Calculated properties

Compound  Space group  Case  Theory  Result
MgB2TiO6  R-3  Ti_Mg[0], 40-atom cell  AM05  total magnetic moment per cell 2 μB; maximum local spin moment 0.618 μB
YPtBi  F-43m  Ni_Pt, 1 in 8  SevenNet-l3i5 (machine-learned potential)  substitution energy 1.04 eV